We ran optB88-vdW//r2SCAN+rVV10 on tris(dimethylamino)silane adsorbed on a full inhibitor layer of aniline (bound by aniline → C6H6N* + ½ H2; 5.4 per nm²), less one molecule per cell, on pristine Cu(111) (A = 1.48 nm² per cell) (remark: not checked against measurements) and found that its molecular ΔE_ads (negative for binding) is -0.74 eV.
We ran transition-state theory on r2SCAN+rVV10 on (tert-butylimido)tris(dimethylamido)tantalum adsorbed on a full inhibitor layer of (dimethylamino)trimethylsilane (bound by SiMe3(NMe2) → SiC5H14N* + ½ H2; 2.0 per nm²), less one molecule per cell, on pristine Mo(110) (A = 1.54 nm² per cell) (remark: not checked against measurements; with estimated vibrations) and found that its Arrhenius activation energy for molecular desorption (250 °C) is 2.71 eV, its log10 of the attempt frequency for molecular desorption in s⁻¹ at 250 °C is 23.2, its log10 of the molecular desorption rate constant in s⁻¹ at 150 °C is -9.1, its log10 of the molecular desorption rate constant in s⁻¹ at 250 °C is -2.9 and its log10 of the molecular desorption rate constant in s⁻¹ at 350 °C is 1.3.
When the reaction SiH3Cl → SiH3* + Cl* (with one of the surface's OH pulled off it and onto the Si in the product's settled form, so that the unit has no bond to the surface) on amorphous Al2O3 film surface with an areal OH density of 7.2/nm² (A = 1.11 nm² per cell) is calculated with optB88-vdW//r2SCAN+rVV10 (remark: r2SCAN+rVV10 missed its lab check on barriers; a lower path may exist; one patch of a glass that a learned potential made; the slab has a lower form), the transition-state energy referenced to the reactants at infinite separation is 0.21 eV.
When the reaction C4H9S* → C4H8 + S* + H* at a full inhibitor layer of butanethiol (bound by BuSH → C4H9S* + H*; 0.8 per nm²) on clean amorphous HfO2 (A = 1.19 nm² per cell) is calculated with transition-state theory on ωB97M-V//r2SCAN+rVV10 (remark: r2SCAN+rVV10 missed its lab check on layers' densities and losses; one patch of a glass that a learned potential made), the forward activation energy from the Arrhenius equation at 250 °C is 2.70 eV, the log10 k_fwd (k_fwd in s⁻¹) at 250 °C is -12.5, the log10 of the back-reaction rate constant in s⁻¹ at 250 °C is -7.9, the −kB d ln k_des/d(1/T) of the gaseous product at 250 °C is 0.49 eV and the log10 k in s⁻¹ for the product desorption step at 250 °C is 11.6.
When the reaction Ru(Et-chd)* + H2 → RuH(Et-chd·H)* on amorphous Ta2O5 with 4.7 OH per nm², carrying the product of Ru(PhEt)(Et-chd) → RuC8H12* + C8H10* (and then C8H10 leaves to the gas) (1.27 nm² cell, gas at 10 Pa) is calculated with transition-state theory on optB88-vdW//r2SCAN+rVV10 (remark: not checked against measurements; a barrierless path may exist; a lower path may exist; includes a rearrangement of the surface; one patch of a glass that a learned potential made; the path runs on past a lower product; the precursor's own reaction is doubtful; the product can fall back, so it assumes a further step that takes 1 s; the slab has a lower form; with estimated vibrations), the log10 of the net rate per site in s⁻¹ at 150 °C, ignoring competing reactions is -19.2, the log10 of the net rate per site in s⁻¹ at 250 °C, ignoring competing reactions is -17.7, the log10 of the net rate per site in s⁻¹ at 350 °C, ignoring competing reactions is -16.7 and the log10 of the net rate per site in s⁻¹ at 450 °C, ignoring competing reactions is -16.0.
When the reaction Si-H* + MoCl5 → Si-Cl* + MoHCl4 on β-Si3N4(0001) surface terminated with 6.0 Si-H and 6.0 NH groups per nm² (surface cell area 1.50 nm², p = 10 Pa) is calculated with transition-state theory on HSE06-D3(BJ)//r2SCAN+rVV10 (remark: r2SCAN+rVV10 missed its lab check on sticking probabilities; includes a rearrangement of the surface; the adsorbed molecule has a nearly broken bond; with estimated vibrations), the log10 of the net rate per site in s⁻¹ at 150 °C, ignoring competing reactions is -7.3, the log10 of the net rate per site in s⁻¹ at 250 °C, ignoring competing reactions is -3.6, the log10 of the net rate per site in s⁻¹ at 350 °C, ignoring competing reactions is -1.5 and the log10 of the net rate per site in s⁻¹ at 450 °C, ignoring competing reactions is -1.3.
When the reaction EtOH → OEt* + H* (by O-H scission, on the surface's metal atoms; EtOH = ethanol) on uncovered cubic TaN(100) in a distorted form (surface cell area 1.54 nm², p = 10 Pa) is calculated with transition-state theory on rev-vdW-DF2//r2SCAN+rVV10 (remark: this method missed its lab check on sticking probabilities; a structure isn't fully relaxed; its electronic state is in doubt; the ideal slab's distortion is peculiar to this cell), the log10 of the net rate per site in s⁻¹ at 150 °C, ignoring competing reactions is 4.6, the log10 of the net rate per site in s⁻¹ at 250 °C, ignoring competing reactions is 4.4, the log10 of the net rate per site in s⁻¹ at 350 °C, ignoring competing reactions is 4.0 and the log10 of the net rate per site in s⁻¹ at 450 °C, ignoring competing reactions is 3.6.
We ran transition-state theory on ωB97M-V//r2SCAN+rVV10 on the reaction Ge-H* + AsH3 → Ge-AsH2* + H2 on Ge(100)-(2×1), with one H on each dimer atom (1.28 nm² cell, gas at 10 Pa) (remark: r2SCAN+rVV10 missed its lab check on sticking probabilities; a lower path may exist) and found that its Arrhenius activation energy for reaction from the adsorbed state (250 °C) is 2.34 eV, its log k (base 10, k in s⁻¹) for the surface reaction from the adsorbed state at 250 °C is -10.4, its log10 of the back-reaction rate constant in s⁻¹ at 250 °C is -14.0 and its log10 of the reaction probability at 250 °C is -22.9.
We ran optB88-vdW//r2SCAN+rVV10 on tris(acetylacetonato)ruthenium adsorbed on pristine Co(0001) (A = 1.47 nm² per cell) (remark: not checked against measurements; crowded by its periodic images; the adsorbed molecule has a nearly broken bond) and found that its molecular ΔE_ads (negative for binding) is -2.35 eV.
When MoO2Cl2 adsorbed on a full inhibitor layer of (dimethylamino)trimethylsilane (bound by SiMe3(NMe2) → SiC5H14N* + ½ H2; 2.0 per nm²), less one molecule per cell, on pristine tetragonal W2N(001) adopting the β-Mo2N structure (surface cell area 1.46 nm², p = 10 Pa) is calculated with transition-state theory on r2SCAN+rVV10 (remark: not checked against measurements; a better pose may have been missed; its electronic state is in doubt; the slab has a lower form; with estimated vibrations), the log10 θeq of the intact molecule at 400 °C, neglecting reactions is 0.0.
When bis(ethylcyclopentadienyl)ruthenium adsorbed on a full inhibitor layer of acetic acid (bound by AcOH + OH* → C2H3O2* + H2O; 4.1 per nm²), less one molecule per cell, on a-MoO3 surface (4.1 OH nm⁻²) representing the native oxide of molybdenum (surface cell area 1.46 nm², p = 10 Pa) is calculated with transition-state theory on HSE06-D3(BJ)//r2SCAN+rVV10 (remark: not checked against measurements; a structure isn't fully relaxed; one patch of a glass that a learned potential made; the reference layer relaxed to a lower form; with estimated vibrations), the log10 θeq of the intact molecule at 250 °C, neglecting reactions is -9.5.
We ran r2SCAN+rVV10 on the reaction MoCl5 → MoCl4* + Cl* at a full inhibitor layer of pyridine (bound by pyridine → C5H4N* + ½ H2; 4.2 per nm²) on pristine Pt(111) (A = 1.67 nm² per cell) and found that its length of the reacting Mo–Cl bond in the transition-state structure is 3.34 Å and its length of the reacting Cl–Pt bond in the transition-state structure is 3.70 Å.
When the reaction Cl* + Hf(MeCp)2Me(OMe) → OMe* + Hf(MeCp)2MeCl (Hf(MeCp)2Me(OMe) = methoxo(methyl)bis(methylcyclopentadienyl)hafnium) on Cl-terminated α-cristobalite SiO2(101) (4.9 Cl/nm²) (A = 1.63 nm² per cell) is calculated with r2SCAN+rVV10 (remark: this method missed its lab check on barriers; a higher saddle may lie on the way; an unconfirmed saddle), the activation barrier relative to the adsorbed state is 0.86 eV and the transition-state energy referenced to the reactants at infinite separation is 0.22 eV.
When the reaction ZrCp(NMe2)3 → C11H22N3Zr* + H* (by C-H scission; ZrCp(NMe2)3 = (cyclopentadienyl)tris(dimethylamido)zirconium) at a full inhibitor layer of aniline (bound by aniline → C6H6N* + ½ H2; 2.7 per nm²), less one molecule per cell, on pristine W(110) (surface cell area 1.48 nm², p = 10 Pa) is calculated with transition-state theory on rev-vdW-DF2//r2SCAN+rVV10 (remark: not checked against measurements; with estimated vibrations), the Arrhenius activation energy for reaction from the adsorbed state (250 °C) is 0.77 eV, the log k (base 10, k in s⁻¹) for the surface reaction from the adsorbed state at 250 °C is 5.7, the log10 of the back-reaction rate constant in s⁻¹ at 250 °C is 4.3 and the log10 of the reaction probability at 250 °C is -3.7.
When the reaction C2H6ClSi* → CH3* + CH3ClSi* at a full inhibitor layer of dichlorodimethylsilane (bound by SiMe2Cl2 → SiC2H6Cl* + Cl*; 1.7 per nm²) on bare TiN(100) slab (A = 1.78 nm² per cell) is calculated with rev-vdW-DF2//r2SCAN+rVV10 (remark: r2SCAN+rVV10 missed its lab check on layers' densities and losses; the products may lie far above their lowest places), the E_rxn, adsorbed final state is 1.36 eV.
When the reaction Si(OH)(OtBu)3 → C12H27O4Si* + H* (by O-H scission; Si(OH)(OtBu)3 = tris(tert-butoxy)(hydroxy)silane) at a full inhibitor layer of aniline (bound by aniline → C6H6N* + ½ H2; 1.9 per nm²) on bare Ru(0001) (1.57 nm² cell) is calculated with r2SCAN+rVV10, the Bader atomic charge of the O atom taking part in the reaction, at the transition state is -1.44 e and the Bader atomic charge of the H atom taking part in the reaction, at the transition state is 0.11 e.
We ran transition-state theory on rev-vdW-DF2//r2SCAN+rVV10 on MoO2Cl2 adsorbed on a full inhibitor layer of (dimethylamino)trimethylsilane (bound by SiMe3(NMe2) → SiC5H14N* + ½ H2; 2.0 per nm²) on pristine Rh(111) (surface cell area 0.99 nm², p = 10 Pa) (remark: not checked against measurements; its electronic state is in doubt; r2SCAN+rVV10's magnetism here may be an artefact; with estimated vibrations) and found that its log10 θeq of the intact molecule at 400 °C, neglecting reactions is -1.4.
We ran r2SCAN+rVV10 on bis(cyclopentadienyl)ruthenium adsorbed on amorphous Si2N2O with 1.7 NH2, 3.4 OH and 3.4 NH per nm² (1.18 nm² cell) (remark: one patch of a glass that a learned potential made; the slab has a lower form) and found that its minimum Ru(molecule)–H(surface) distance is 2.84 Å and its q_Bader of the adsorbed molecule is 0.04 e.
We ran optB88-vdW//r2SCAN+rVV10 on the reaction [C6H6N]* + MoCl5 → Cl* + [C6H6N]MoCl4 at a full inhibitor layer of aniline (bound by aniline → C6H6N* + H*; 3.6 per nm²), less one molecule per cell, on clean CoSi2(111) terminated by a Si-Co-Si trilayer (A = 1.10 nm² per cell) (remark: not checked against measurements) and found that its reaction energy from the separated reactants to the separated products is -0.06 eV.
We ran r2SCAN+rVV10 on the reaction Mo(CO)6 → MoC6O6* (in which the surface's O-H bond parts) on hydroxylated (0001) surface of wurtzite ZnO with 5.6 bridging OH groups per nm² (A = 1.08 nm² per cell) (remark: the polar slab has an unscreened field) and found that its Bader atomic charge of the O atom taking part in the reaction, at the transition state is -1.15 e, its Bader atomic charge of the H atom taking part in the reaction, at the transition state is 0.60 e and its Bader atomic charge of the C atom taking part in the reaction, at the transition state is 1.03 e.
We ran r2SCAN+rVV10 on the reaction Ru(cymene)(chd·H)* + H2 → RuH(cymene)(chd·H)* + H* (with that H on an atom that held the fragment, and then RuC16H24 leaves to the gas) on amorphous TiO2 with 4.1 OH/nm² after O-H* + Ru(cymene)(chd) → O-Ru(cymene)(chd·H)* (A = 1.46 nm² per cell) (remark: one patch of a glass that a learned potential made) and found that its dTS(H–O) of the bond formed in the reaction is 2.11 Å, its dTS(Ru–H) of the bond formed in the reaction is 2.26 Å, its interatomic H–H distance at the TS for a bond that breaks is 0.76 Å and its lower limit of the transition-state imaginary frequency is 245 cm-1.
When the reaction Si-H* + RuCp2 → Si-Ru(C5H5)* + CpH (with further changes of bonds; RuCp2 = bis(cyclopentadienyl)ruthenium) on (2×1)-reconstructed Si0.5Ge0.5(100) with each dimer atom capped by one H (A = 1.22 nm² per cell) is calculated with r2SCAN+rVV10 (remark: not checked against measurements; one random arrangement of the alloy; the gaseous product is hardly bound there), the reaction energy before product desorption, relative to the separated reactants is 1.02 eV.
We ran rev-vdW-DF2//r2SCAN+rVV10 on the reaction O-H* + HfCp(NMe2)3 → O-Hf(NMe2)3* + CpH (HfCp(NMe2)3 = (cyclopentadienyl)tris(dimethylamido)hafnium) on hexagonal-phase La2O3(0001) hydroxylated to 10.0 OH groups/nm² (A = 1.20 nm² per cell) (remark: r2SCAN+rVV10 missed its lab check on barriers; a lower path may exist; includes a rearrangement of the surface; other bonds change too; the slab has a lower form; the surface has many forms, and lower ones may exist) and found that its activation barrier relative to the adsorbed state is 0.62 eV.
When the initial uptake of RuO4 with no inhibitor on Cu(100), with half a layer of Cl in fourfold hollows (c(2×2)) versus amorphous SiO2 with 4.1 OH per nm² (partial pressure of the precursor: 10 Pa) is calculated with transition-state theory on rev-vdW-DF2//r2SCAN+rVV10 (no better than guessing on published processes) (remark: this method missed its lab check on sticking probabilities; first steps on ideal surfaces, not a film's selectivity; one patch of a glass that a learned potential made; the limits are for a further step that takes 1 s or no time; the slab has a lower form; this approach missed its lab check on selectivity; uptake on Cl-covered Cu is rough), the lower limit of the decadic logarithm of the Cl-covered Cu/SiO2 uptake rate ratio at 150 °C is -5.8, the lower limit of the decadic logarithm of the Cl-covered Cu/SiO2 uptake rate ratio at 250 °C is -6.4, the lower limit of the decadic logarithm of the Cl-covered Cu/SiO2 uptake rate ratio at 350 °C is -7.3, the upper-bound estimate of lg[R(Cl-covered Cu)/R(SiO2)], T = 150 °C is 12.4, the upper-bound estimate of lg[R(Cl-covered Cu)/R(SiO2)], T = 250 °C is 12.3 and the upper-bound estimate of lg[R(Cl-covered Cu)/R(SiO2)], T = 350 °C is 12.2.
When the reaction [C4H9S]* + Ru(tmm)(CO)3 → [C4H9S]Ru(tmm)(CO)2* + CO (Ru(tmm)(CO)3 = tricarbonyl(trimethylenemethane)ruthenium) at a full inhibitor layer of butanethiol (bound by BuSH + NH2* → C4H9S* + NH3; 3.4 per nm²), less one molecule per cell, on Si(100)-(2×1) surface with one NH2 and one H per dimer and all NH2 groups aligned on one side of the row (A = 1.18 nm² per cell) is calculated with rev-vdW-DF2//r2SCAN+rVV10 (remark: not checked against measurements; an unconfirmed saddle), the transition-state energy referenced to the reactants at infinite separation is 1.31 eV and the activation barrier relative to the adsorbed state is 1.86 eV.
When H2 adsorbed on Cu2O(100) with 5.6 bridging OH per nm² (a model of copper's native oxide), carrying the product of Ru(cymene)(chd) → C16H21Ru* + H* (by C-H scission, and then H2O leaves to the gas, taking the surface's OH with it) (A = 1.43 nm² per cell) is calculated with optB88-vdW//r2SCAN+rVV10 (remark: not checked against measurements; the precursor's own reaction is doubtful), the molecular ΔE_ads (negative for binding) is -0.13 eV.
When the reaction Mo(cht)(CO)3 → Mo(cht)(CO)2* + CO (Mo(cht)(CO)3 = tricarbonyl(cycloheptatriene)molybdenum) on amorphous WO3 with 4.1 OH/nm² (model of the native oxide on W) (A = 1.46 nm² per cell) is calculated with r2SCAN+rVV10 (remark: not checked against measurements; one patch of a glass that a learned potential made), the reaction energy from the separated reactants to the separated products is 0.56 eV and the reaction energy from the separated reactants to the separated products, with the surface annealed is 0.45 eV.
When the reaction C6H11O* + H2O → C6H12O + OH* at a full inhibitor layer of 3-hexyne (bound by hexyne + H* → C6H11*; 2.8 per nm²) on wurtzite-type CoO(0001) surface with a bridging OH coverage of 5.7 nm⁻² (model of the native oxide of Co) (surface cell area 1.40 nm², p = 10 Pa) is calculated with transition-state theory on r2SCAN+rVV10 (remark: this method missed its lab check on layers' densities and losses; a higher saddle may lie on the way; the top comes before the co-reactant splits), the log10 of the back-reaction rate constant in s⁻¹ at 250 °C is 9.8 and the log10 of the reaction probability at 250 °C is -8.0.